Calculated properties

At the GGA-PBEsol level, a (100) slab of tetragonal AlZn₂BaGe in #107 (film thickness 6.7 Å) shows a density of states within about 0.2 eV of the Fermi level of 0.424 states/eV per atom.
At the HSE level, a (10-10) slab of hexagonal AlCrTaC in #186 (film thickness 12.9 Å) shows a density of states within about 0.2 eV of the Fermi level of 0.284 states/eV per atom, a spin polarisation near the Fermi level of 17.64 % and a largest spin moment on one atom of 3.007 μB.